{"formula": "silicon dioxide (SiO2)", "sg": "No. 141", "case": "at 8 GPa", "xc": "non-SCC DFTB (tight binding)", "remark": "doubtful: it includes the strain energy of another functional's geometry", "enthalpy relative to the Ibam structure [meV/atom]": -475.7}